First-principles data

| compound | space group | system | functional | result |
|---|---|---|---|---|
| Cs₂CaCd₂S₄ | C2/m | uniaxial strain ∥ [100]: +2.4%, transverse dimensions constant | DFT (r2SCAN) | mean nearest-neighbour (NN) spacing 2.797 Å; shortest center-to-vertex distance in the Cd coordination polyhedron 2.478 Å; maximum first-shell bond length around cadmium 2.689 Å |
| stannite Ag₂CoSnS₄ | - | (100) biaxial strain, ε∥ = +1.6%, ε⊥ = 0 | hybrid DFT (HSE06) | mean nearest-neighbour (NN) spacing 2.436 Å; shortest center-to-vertex distance in the S coordination polyhedron 2.372 Å; maximum first-shell bond length around sulfur 2.598 Å |
| GaSe | C2/m | same cell size and shape as GaTe | r2SCAN+D3(BJ) | mean nearest-neighbour (NN) spacing 2.489 Å; mean distance between the selenium site and the 3 closest atoms 2.545 Å |
| AlBN₂ | Pc | uniaxial strain ∥ [001]: +1.5%, transverse dimensions constant | r2SCAN+rVV10 | mean nearest-neighbour (NN) spacing 1.575 Å; shortest center-to-vertex distance in the Al coordination polyhedron 1.844 Å; maximum first-shell bond length around aluminum 1.953 Å |
| KAg2PO3S | Cm | on the lattice of KNa2PO3S | DFT (r2SCAN) | mean nearest-neighbour (NN) spacing 1.962 Å; mean distance between the silver site and the 3 closest atoms 2.387 Å |
| K₄NiSb₂S₈ | P-1 | same cell size and shape as K₄NiP₂S₈ | hybrid DFT (HSE06) | mean nearest-neighbour (NN) spacing 2.500 Å; mean distance between the antimony site and the 4 closest atoms 2.326 Å |
| RbAgH₂Cl₄ | I222 | same cell size and shape as RbAgH₂Br₄ | DFT (r2SCAN) | mean nearest-neighbour (NN) spacing 1.949 Å; d_avg (Cl site to first-shell neighbours) 1.569 Å |
| h-BN | P63/mmc | +3.6% uniaxial strain along [1-100], other dimensions held | r2SCAN+rVV10 | mean nearest-neighbour (NN) spacing 1.462 Å; shortest center-to-vertex distance in the B coordination polyhedron 1.462 Å; maximum first-shell bond length around boron 1.489 Å |
| YAu2Ga3 | P6/mmm | on the lattice of YRh2Ga3 | DFT (r2SCAN) | mean nearest-neighbour (NN) spacing 2.651 Å; mean distance between the gold site and the 6 closest atoms 2.564 Å |
| CdCN₂ | R-3m | +3.6% shear, axes [11-20] and [1-100] | DFT (r2SCAN) | mean nearest-neighbour (NN) spacing 1.509 Å; shortest center-to-vertex distance in the N coordination polyhedron 1.228 Å; maximum first-shell bond length around nitrogen 1.228 Å |
| Ti2N | P-3m1 | on the lattice of Hf2N | DFT (r2SCAN) | mean nearest-neighbour (NN) spacing 2.168 Å; mean distance between the titanium site and the 3 closest atoms 2.168 Å |
| HgBe₄S₅ | I-4m2 | uniaxial strain ∥ [110]: -3%, transverse dimensions constant | DFT (r2SCAN) | mean nearest-neighbour (NN) spacing 2.140 Å; shortest center-to-vertex distance in the Be coordination polyhedron 2.085 Å; maximum first-shell bond length around beryllium 2.114 Å |
| CrCl₃ | R-3c | same cell size and shape as MoCl₃ | DFT (r2SCAN) | mean nearest-neighbour (NN) spacing 2.400 Å; mean distance between the chromium site and the 6 closest atoms 2.400 Å |
| RbLaO2 | R3m | on the lattice of CsLaO2 | DFT (r2SCAN) | mean nearest-neighbour (NN) spacing 2.616 Å; mean distance between the rubidium site and the 6 closest atoms 3.138 Å |
| SnHfO₃ | R3m | (0001) biaxial strain, ε∥ = -4.5%, ε⊥ = 0 | DFT (r2SCAN) | mean nearest-neighbour (NN) spacing 2.015 Å; shortest center-to-vertex distance in the Sn coordination polyhedron 2.215 Å; maximum first-shell bond length around tin 2.215 Å |
| Nb₇Ir | I4/mmm | same cell size and shape as V₇Ir | DFT (r2SCAN) | mean nearest-neighbour (NN) spacing 2.576 Å; mean distance between the niobium site and the 8 closest atoms 2.579 Å |
| MgZrCuAg | F-43m | same cell size and shape as MgZrAuAg | DFT (r2SCAN) | mean nearest-neighbour (NN) spacing 2.897 Å; mean distance between the copper site and the 8 closest atoms 2.897 Å |
| TlPF₆ | R-3m | (0001) biaxial strain, ε∥ = +1.6%, ε⊥ = 0 | DFT (r2SCAN) | mean nearest-neighbour (NN) spacing 1.798 Å |
| WRuIr₂ | I-4m2 | same cell size and shape as WRuNi₂ | DFT (r2SCAN) | mean nearest-neighbour (NN) spacing 2.606 Å; mean distance between the iridium site and the 12 closest atoms 2.609 Å |
| Sn₅SSe₃Te | I4mm | same cell size and shape as Pb₅SSe₃Te | DFT (r2SCAN) | mean nearest-neighbour (NN) spacing 2.794 Å; mean distance between the tin site and the 6 closest atoms 3.135 Å |
| HfMoTi₂N₄ | Pmmm | same cell size and shape as HfZrTi₂N₄ | DFT (r2SCAN) | mean nearest-neighbour (NN) spacing 2.168 Å; mean distance between the molybdenum site and the 6 closest atoms 2.224 Å |
| Pt₃GeSi₂ | Cm | same cell size and shape as Pt₃PdSi₂ | DFT (r2SCAN) | mean nearest-neighbour (NN) spacing 2.433 Å; mean distance between the germanium site and the 4 closest atoms 2.501 Å |
| Rh₂Cu₃ | R-3m | same cell size and shape as Au₂Cu₃ | DFT (r2SCAN) | mean nearest-neighbour (NN) spacing 2.526 Å; mean distance between the rhodium site and the 13 closest atoms 2.790 Å |
| FeRhPt₄ | Amm2 | same cell size and shape as FeRhNi₄ | DFT (PBEsol) | mean nearest-neighbour (NN) spacing 2.477 Å; mean distance between the platinum site and the 12 closest atoms 2.513 Å |